We ran HSE06 on r2SCAN geometries on a Ga atom (bonded to 4 O; to 5 O without the defect; 2.72 Å from the defect) at interstitial H (charge -1; as a hydroxyl; nearest metals Ga at 2.3 Å, In at 2.6 Å, Ga at 2.7 Å, In at 3.0 Å and Ga at 3.5 Å) in amorphous In-Ga-O with In:Ga = 2:1 (remark: such values missed their lab check; a learned potential made the glass; it may ionize in a larger cell; metals trap two of the electrons, and in HSE06 such forms are almost never as stable as charge +1; includes a lasting rearrangement of the glass) and found that its ⁷¹Ga NMR quadrupolar coupling parameter C_Q is -15.4 MHz.
When a Ga atom (bonded to 4 O; 2.82 Å from the defect) at interstitial H (charge +1; as a hydroxyl; nearest metals In at 2.6 Å, In at 2.7 Å, In at 2.8 Å, Ga at 2.8 Å and In at 2.9 Å) in amorphous In-Ga-Zn oxide (In:Ga:Zn = 3:1:2) is calculated with r2SCAN (remark: such values missed their lab check; a learned potential made the glass), the ⁷¹Ga NMR quadrupolar coupling parameter C_Q is 11.6 MHz and the η_Q is 0.56.
We ran LAK on r2SCAN geometries on a Ga atom (with a share of the trapped electrons; neighbours O at 1.83, 1.88 and 1.95 Å; nearest metal Ga at 2.87 Å; 1.61 Å from the defect) at an O vacancy (charge 0; the missing O was bonded to 2 Ga and 1 Zn; nearest metals Ga at 1.6 Å, Ga at 1.7 Å, Zn at 1.8 Å, Ga at 3.7 Å and Zn at 3.9 Å) in amorphous In-Ga-Zn oxide (In:Ga:Zn = 1:3:2) (remark: such values missed their lab check; a learned potential made the glass) and found that its ⁷¹Ga NMR quadrupolar coupling parameter C_Q is 14.4 MHz and its η_Q is 0.75.
We ran LAK on r2SCAN geometries on a Ga atom (bonded to 4 O at 1.84 to 1.89 Å) (the lower in coupling of 2 such) in amorphous In-Ga-O with In:Ga = 1:5 (pristine, quenched model 1) (remark: such values missed their lab check; a learned potential made the glass) and found that its ⁷¹Ga NMR quadrupolar coupling parameter C_Q is -3.6 MHz.